Calculated properties

We ran DFT (PBE) on titanium iridium nickel germanide (Ti2IrNiGe2) [#31] and found that its DOS within ~0.4 eV of E_F is 0.668 states/eV per atom, its Voigt–Reuss–Hill shear modulus is 75.54 GPa and its VRH Young's modulus is 197.6 GPa.

When Pb_In (site 5 of 5) in Ni6CuIn5 intermetallic [#25] (with 20% lead) is calculated with DFT (PBEsol), the DOS within ~0.4 eV of E_F is 0.500 states/eV per atom.

When P substituting for S (next to 1 Hf and 2 Pt) in HfPtS2Te2 [Pm] (1 in 8) is calculated with rev-vdW-DF2, the DOS within ~0.4 eV of E_F is 0.275 states/eV per atom.

When a neutral Mg vacancy in MgGa3 [P63/mmc] (24-atom cell) is calculated with BLYP (remark: doubtful), the DOS within ~0.4 eV of E_F is 0.406 states/eV per atom.

We ran DFT (PBEsol) on neutral Hg_i in mercury barium copper oxide (HgBa2CuO4) [#123] (calculated in a cell of 32 atoms) and found that its DOS within ~0.4 eV of E_F is 0.105 states/eV per atom.

When hafnium iron lead germanide (Hf3Fe3PbGe2) [#189] is calculated with DFT (PBE), the DOS within ~0.4 eV of E_F is 0.737 states/eV per atom.

We ran DFT-LDA on hafnium zirconium nitride (HfZrN2) [#187] (with -1.2% equibiaxial strain applied parallel to (0001)) and found that its DOS within ~0.4 eV of E_F is 0.247 states/eV per atom.

When In_Zn in copper zinc oxide (CuZnO2) [#160] (with 14.3% indium) is calculated with MS2, the DOS within ~0.4 eV of E_F is 0.538 states/eV per atom.